Simulation summary

compound & space group & system & observed & method & result \\
\hline
wurtzite SiC & - & +1% (0001) biaxial strain & unstrained SiC (cubic): static permittivity = 9.72 (298 K, from infrared) & PBE & static ε$_{r}$ 10.7 \\
In3GaN4 & Cm & +2.4% biaxial strain in the (100) plane & - & PBEsol & cell volume per atom 14.8 A^3/atom \\